When the reaction HfCpCl3 → HfCl3* + C5H5* (HfCpCl3 = trichloro(cyclopentadienyl)hafnium) at a full inhibitor layer of aniline (bound by aniline → C6H6N* + ½ H2; 5.4 per nm²) on clean Cu(111) (1.48 nm² cell, gas at 10 Pa) is calculated with transition-state theory on r²SCAN+rVV10 (remark: not checked against measurements; a surface atom is drawn up, over an unknown barrier; from a constrained structure, not a true saddle; the final products' energy is unknown; with estimated vibrations), the log10 of the net rate per site in s⁻¹, ignoring competing reactions (150 °C) is -38.3, the log10 of the net rate per site in s⁻¹, ignoring competing reactions (250 °C) is -31.3 and the log10 of the net rate per site in s⁻¹, ignoring competing reactions (350 °C) is -26.4.
We ran transition-state theory on optB88-vdW//r²SCAN+rVV10 on the reaction O-H* + Ru(EtCp)(dmpd) → O-Ru(EtCp)* + Hdmpd (Ru(EtCp)(dmpd) = (2,4-dimethylpentadienyl)(ethylcyclopentadienyl)ruthenium) at a full inhibitor layer of butylphosphonic acid (bound by BuPO3H2 + OH* → PC4H10O3* + H2O; 0.7 per nm²) on methylated amorphous SiO2 as a model for SiOCH, with 2.8 Si–CH3 nm⁻² and 1.4 OH nm⁻² (1.45 nm² cell, gas at 10 Pa) (remark: not checked against measurements; from a constrained structure, not a true saddle; one patch of a glass that a learned potential made; the slab may have a lower form; the top may be a constrained point on the way into the layer; with estimated vibrations) and found that its log10 of the net rate per site in s⁻¹, ignoring competing reactions (150 °C) is -14.0, its log10 of the net rate per site in s⁻¹, ignoring competing reactions (250 °C) is -11.6 and its log10 of the net rate per site in s⁻¹, ignoring competing reactions (350 °C) is -9.9.
When the reaction [C5H7O2]* + Mo(NtBu)2(NMe2)2 → NMe2* + [C5H7O2]Mo(NtBu)2(NMe2)* (Mo(NtBu)2(NMe2)2 = bis(tert-butylimido)bis(dimethylamido)molybdenum) at a full inhibitor layer of acetylacetone (enol) (bound by Hacac → C5H7O2* + ½ H2; 2.7 per nm²), less one molecule per cell, on bare W(110) (1.48 nm² cell, gas at 10 Pa) is calculated with transition-state theory on r²SCAN+rVV10 (remark: not checked against measurements; from a constrained structure, not a true saddle; with estimated vibrations), the log10 of the net rate per site in s⁻¹, ignoring competing reactions (150 °C) is -22.7, the log10 of the net rate per site in s⁻¹, ignoring competing reactions (250 °C) is -19.6 and the log10 of the net rate per site in s⁻¹, ignoring competing reactions (350 °C) is -17.5.
When the reaction [C6H5S]* + HfCp(NMe2)3 → NMe2* + [C6H5S]Hf(C5H5)(NMe2)2 (HfCp(NMe2)3 = (cyclopentadienyl)tris(dimethylamido)hafnium) at a full inhibitor layer of benzenethiol (bound by PhSH + OH* → C6H5S* + H2O; 4.2 per nm²), less one molecule per cell, on amorphous HfO2 surface bearing 6.7 OH groups per nm² (1.19 nm² cell, gas at 10 Pa) is calculated with transition-state theory on optB88-vdW//r²SCAN+rVV10 (remark: not checked against measurements; from a constrained structure, not a true saddle; one patch of a glass that a learned potential made; with estimated vibrations), the log10 of the net rate per site in s⁻¹, ignoring competing reactions (150 °C) is -13.6, the log10 of the net rate per site in s⁻¹, ignoring competing reactions (250 °C) is -12.4 and the log10 of the net rate per site in s⁻¹, ignoring competing reactions (350 °C) is -11.6.
When the reaction N-[C3H7Cl2Si]* + MoO2Cl2 → N-MoOCl2(O[C3H7Cl2Si])* at a full inhibitor layer of trichloro(propyl)silane (bound by Si(nPr)Cl3 + H* → SiC3H7Cl2* + HCl; 2.6 per nm²), less one molecule per cell, on amorphous Si3N4 with 4.3 NH2 and 4.3 NH per nm² (1.16 nm² cell, gas at 10 Pa) is calculated with transition-state theory on rev-vdW-DF2//r²SCAN+rVV10 (remark: not checked against measurements; an unconfirmed saddle; its edge-sharing tetrahedra may be unusually reactive; one patch of a glass that a learned potential made; the product can fall back, so it assumes a further step that takes 1 s; the slab has a lower form; with estimated vibrations), the log10 of the net rate per site in s⁻¹, ignoring competing reactions (250 °C) is -15.8, the log10 of the net rate per site in s⁻¹, ignoring competing reactions (400 °C) is -12.4 and the log10 of the net rate per site in s⁻¹, ignoring competing reactions (550 °C) is -12.0.
When the reaction HfCp(NMe2)3 → C11H22HfN3* + H* (by C-H scission; HfCp(NMe2)3 = (cyclopentadienyl)tris(dimethylamido)hafnium) at a full inhibitor layer of hexafluoroacetylacetone (enol) (bound by Hhfac → C5HO2F6* + ½ H2; 2.5 per nm²) on bare Ru(0001) (1.57 nm² cell, gas at 10 Pa) is calculated with transition-state theory on optB88-vdW//r²SCAN+rVV10 (remark: not checked against measurements; a product has no bond to the surface, and might desorb; an unconfirmed saddle; assumes that the H is carried off; the inhibitors move aside, over an unknown barrier; with estimated vibrations), the log10 of the net rate per site in s⁻¹, ignoring competing reactions (150 °C) is -1.2, the log10 of the net rate per site in s⁻¹, ignoring competing reactions (250 °C) is -2.3 and the log10 of the net rate per site in s⁻¹, ignoring competing reactions (350 °C) is -3.0.
We ran transition-state theory on rev-vdW-DF2//r²SCAN+rVV10 on the reaction O-H* + Ru(EtCp)2 → O-Ru(EtCp)* + EtCpH (Ru(EtCp)2 = bis(ethylcyclopentadienyl)ruthenium) at a full inhibitor layer of 3-hexyne (bound by hexyne + H* → C6H11*; 2.7 per nm²), less one molecule per cell, on amorphous TiO2 surface bearing 4.1 OH groups per nm² (1.46 nm² cell, gas at 10 Pa) (remark: not checked against measurements; an unconfirmed saddle; one patch of a glass that a learned potential made; the separated products may be too high; with estimated vibrations) and found that its log10 of the net rate per site in s⁻¹, ignoring competing reactions (150 °C) is -17.1, its log10 of the net rate per site in s⁻¹, ignoring competing reactions (250 °C) is -14.1 and its log10 of the net rate per site in s⁻¹, ignoring competing reactions (350 °C) is -12.1.
We ran transition-state theory on r²SCAN+rVV10 on the reaction Ru(tmm)(CO)3 → Ru(tmm)(CO)2* + CO* (Ru(tmm)(CO)3 = tricarbonyl(trimethylenemethane)ruthenium) at a full inhibitor layer of (dimethylamino)trimethylsilane (bound by SiMe3(NMe2) → SiC5H14N* + ½ H2; 1.8 per nm²) on clean Pt(111) (1.67 nm² cell, gas at 10 Pa) (remark: not checked against measurements; from a constrained structure, not a true saddle; the inhibitors move aside, over an unknown barrier; the top may be a constrained point on the way into the layer; with estimated vibrations) and found that its log10 of the net rate per site in s⁻¹, ignoring competing reactions (150 °C) is -6.3, its log10 of the net rate per site in s⁻¹, ignoring competing reactions (250 °C) is -5.4 and its log10 of the net rate per site in s⁻¹, ignoring competing reactions (350 °C) is -4.7.
We ran transition-state theory on r²SCAN+rVV10 on the reaction O-H* + Ru(tmm)(CO)3 → O-Ru(CO)3(tmm·H)* (Ru(tmm)(CO)3 = tricarbonyl(trimethylenemethane)ruthenium) at a full inhibitor layer of butanal (bound by butanal + H* → C4H9O*; 3.0 per nm²) on hydroxylated monoclinic ZrO2 (-111) surface with a bridging OH density of 4.5 nm⁻² (1.33 nm² cell, gas at 10 Pa) (remark: not checked against measurements; from a constrained structure, not a true saddle; the product can fall back, so it assumes a further step that takes 1 s; the true top may be higher; with estimated vibrations) and found that its log10 of the net rate per site in s⁻¹, ignoring competing reactions (150 °C) is -23.4, its log10 of the net rate per site in s⁻¹, ignoring competing reactions (250 °C) is -21.5 and its log10 of the net rate per site in s⁻¹, ignoring competing reactions (350 °C) is -20.2.
When the reaction MoCl5 → MoCl4* + Cl* at a full inhibitor layer of aniline (bound by aniline → C6H6N* + ½ H2; 4.5 per nm²), less one molecule per cell, on bare TiN(100) slab (1.78 nm² cell, gas at 10 Pa) is calculated with transition-state theory on optB88-vdW//r²SCAN+rVV10 (remark: not checked against measurements; from a constrained structure, not a true saddle; the adsorbed precursor is ionized, so this holds only at about one per cell; the top may be a constrained point on the way into the layer; with estimated vibrations), the log10 of the net rate per site in s⁻¹, ignoring competing reactions (250 °C) is 4.1, the log10 of the net rate per site in s⁻¹, ignoring competing reactions (400 °C) is 4.1 and the log10 of the net rate per site in s⁻¹, ignoring competing reactions (550 °C) is 4.0.
When the reaction MoOCl4 → MoCl4* + O* on clean Ta(110) (1.23 nm² cell, gas at 10 Pa) is calculated with transition-state theory on rev-vdW-DF2//r²SCAN+rVV10 (remark: this method missed its lab check on sticking probabilities; a higher saddle may lie on the way; a lower, reacted state exists; with estimated vibrations), the log10 of the net rate per site in s⁻¹, ignoring competing reactions (150 °C) is 4.2, the log10 of the net rate per site in s⁻¹, ignoring competing reactions (250 °C) is 4.2, the log10 of the net rate per site in s⁻¹, ignoring competing reactions (350 °C) is 4.1 and the log10 of the net rate per site in s⁻¹, ignoring competing reactions (450 °C) is 4.1.
We ran transition-state theory on HSE06-D3(BJ)//r²SCAN+rVV10 on the reaction O-H* + MoOCl4 → O-MoOCl3* + HCl at a full inhibitor layer of acetic acid (bound by AcOH + OH* → C2H3O2* + H2O; 5.4 per nm²) on amorphous Al2O3 surface bearing 7.2 OH groups per nm² (1.11 nm² cell, gas at 10 Pa) (remark: not checked against measurements; one patch of a glass that a learned potential made; the reference layer relaxed to a lower form; the slab has a lower form; with estimated vibrations) and found that its log10 of the net rate per site in s⁻¹, ignoring competing reactions (250 °C) is -20.7, its log10 of the net rate per site in s⁻¹, ignoring competing reactions (400 °C) is -16.2 and its log10 of the net rate per site in s⁻¹, ignoring competing reactions (550 °C) is -13.3.